First-principles data

r2SCAN run on amorphous oxide of In and Ga in the atomic ratio 1:2, In atom (bonded to 5 O; 3.80 Å from the defect) at an O vacancy (charge +2; the missing O was bonded to 2 In and 2 Ga; nearest metals Ga at 2.3 Å, In at 2.4 Å, Ga at 2.4 Å, In at 2.4 Å and Ga at 3.3 Å) (remark: such values missed their lab check, which had only other elements; a learned potential made the glass) finished: quadrupole coupling C_Q of ¹¹⁵In = -78 MHz, field-gradient asymmetry η = 0.61
LAK on r²SCAN geometries run on amorphous form of In2O3, In atom (bonded to 5 O; 3.95 Å from the defect) at an O vacancy with one H 3.8 Å away (charge -1; as H on metal; the missing O was bonded to 3 In; the metals nearest to the vacant site are In at 1.8 Å, In at 1.9 Å, In at 2.2 Å, In at 3.5 Å and In at 3.5 Å) (remark: such values missed their lab check, which had only other elements; a learned potential made the glass; it may ionize in a larger cell; metals trap two of the electrons, and in HSE06 such forms are almost never as stable as charge +1) finished: quadrupole coupling C_Q of ¹¹⁵In = 224 MHz
r2SCAN run on amorphous In-Zn oxide (In:Zn = 2:1), In atom (bonded to 5 O; 3.06 Å from the defect) at interstitial H (charge -1; as a hydroxyl; nearest metals Zn at 2.4 Å, Zn at 2.5 Å, In at 2.7 Å, In at 2.8 Å and In at 3.0 Å) (remark: such values missed their lab check, which had only other elements; a learned potential made the glass; metals trap two of the electrons, and in HSE06 such forms are almost never as stable as charge +1; includes a lasting rearrangement of the glass) finished: quadrupole coupling C_Q of ¹¹⁵In = 281 MHz, field-gradient asymmetry η = 0.72
r2SCAN run on amorphous In-Ga-Zn-O (In:Ga:Zn = 2:3:1), In atom (bonded to 5 O at 2.06 to 2.27 Å), melt-quench model no. 6, without defects (remark: such values missed their lab check, which had only other elements; a learned potential made the glass) finished: quadrupole coupling C_Q of ¹¹⁵In = -222 MHz, field-gradient asymmetry η = 0.40
HSE06 on r²SCAN geometries run on amorphous oxide of In and Ga in the atomic ratio 3:1, In atom (with a share of the trapped electrons; neighbours O at 2.12, 2.14, 2.17, 2.23 and 2.24 Å; nearest metal In at 2.95 Å; 2.17 Å from the defect) at an O vacancy with one H 2.6 Å away (charge -1; as H on metal; the missing O was bonded to 3 In; the metals nearest to the vacant site are In at 1.6 Å, In at 2.2 Å, In at 2.5 Å, In at 2.8 Å and Ga at 3.0 Å) (remark: such values missed their lab check, which had only other elements; a learned potential made the glass; it may ionize in a larger cell; metals trap two of the electrons, and in HSE06 such forms are almost never as stable as charge +1) finished: quadrupole coupling C_Q of ¹¹⁵In = -87 MHz, field-gradient asymmetry η = 0.50
r2SCAN run on amorphous In-Ga-Zn-O (In:Ga:Zn = 2:1:3), In atom (bonded to 6 O at 2.06 to 2.31 Å), melt-quench model no. 6, without defects (remark: such values missed their lab check, which had only other elements; a learned potential made the glass) finished: quadrupole coupling C_Q of ¹¹⁵In = -164 MHz, field-gradient asymmetry η = 0.36
r2SCAN run on amorphous oxide of In and Zn in the atomic ratio 5:1, In atom (bonded to 5 O; 3.73 Å from the defect) at two interstitial H from a split H2 (charge 0; as one H on metal and a hydroxyl; the metals nearest to either H are In at 1.8 Å, Zn at 2.3 Å, In at 2.6 Å, In at 2.8 Å and In at 3.2 Å) (remark: such values missed their lab check, which had only other elements; a learned potential made the glass) finished: quadrupole coupling C_Q of ¹¹⁵In = 245 MHz, field-gradient asymmetry η = 0.84
HSE06 on r²SCAN geometries run on amorphous oxide of In and Ga in the atomic ratio 2:1, In atom (bonded to 4 O; 3.56 Å from the defect) at an O vacancy with one H 2.6 Å away (charge -1; as H on metal; the missing O was bonded to 3 In and 1 Ga; the metals nearest to the vacant site are In at 1.7 Å, Ga at 2.2 Å, In at 2.2 Å, Ga at 2.5 Å and Ga at 3.5 Å) (remark: such values missed their lab check, which had only other elements; a learned potential made the glass; metals trap two of the electrons, and in HSE06 such forms are almost never as stable as charge +1) finished: quadrupole coupling C_Q of ¹¹⁵In = 98 MHz
r2SCAN run on amorphous In-Ga-Zn-O (In:Ga:Zn = 4:1:1), In atom (bonded to 5 O; to 6 O without the defect; 2.79 Å from the defect) at an O vacancy (charge 0; the missing O was bonded to 3 In; nearest metals In at 1.5 Å, In at 2.3 Å, In at 2.8 Å, In at 3.8 Å and In at 3.9 Å) (remark: such values missed their lab check, which had only other elements; a learned potential made the glass; includes a lasting rearrangement of the glass) finished: quadrupole coupling C_Q of ¹¹⁵In = 252 MHz, field-gradient asymmetry η = 0.14
HSE06 on r²SCAN geometries run on amorphous In-Ga oxide (In:Ga = 1:1), In atom (bonded to 6 O; 3.79 Å from the defect) at an O vacancy with one H 2.1 Å away (charge -1; as H on metal; the missing O was bonded to 2 In and 1 Ga; the metals nearest to the vacant site are Ga at 1.6 Å, In at 2.0 Å, In at 2.2 Å, In at 3.7 Å and Ga at 3.7 Å) (remark: such values missed their lab check, which had only other elements; a learned potential made the glass; it may ionize in a larger cell; metals trap two of the electrons, and in HSE06 such forms are almost never as stable as charge +1; the sign means little, as η is near 1) finished: quadrupole coupling C_Q of ¹¹⁵In = -207 MHz
HSE06 on r²SCAN geometries run on amorphous oxide of In and Zn in the atomic ratio 1:2, In atom (bonded to 5 O; 3.90 Å from the defect) at an O vacancy holding two H (charge +2; as one H on metal and a hydroxyl; the missing O was bonded to 2 In and 1 Zn; nearest metals Zn at 1.9 Å, In at 2.0 Å, In at 2.0 Å, In at 3.2 Å and Zn at 3.9 Å) (remark: such values missed their lab check, which had only other elements; a learned potential made the glass) finished: quadrupole coupling C_Q of ¹¹⁵In = 151 MHz
r2SCAN run on amorphous In-Ga-Zn-O (In:Ga:Zn = 3:1:1), In atom (with a share of the trapped electrons; neighbours O at 2.12, 2.16, 2.18 and 2.44 Å; nearest metal Ga at 2.70 Å; 1.44 Å from the defect) at an O vacancy with one H 2.9 Å away (charge -1; as H on metal; the missing O was bonded to 2 In, 1 Ga and 1 Zn; the metals nearest to the vacant site are In at 1.4 Å, Ga at 1.7 Å, In at 2.5 Å, Zn at 2.5 Å and In at 3.6 Å) (remark: such values missed their lab check, which had only other elements; a learned potential made the glass; metals trap two of the electrons, and in HSE06 such forms are almost never as stable as charge +1) finished: quadrupole coupling C_Q of ¹¹⁵In = -212 MHz, field-gradient asymmetry η = 0.57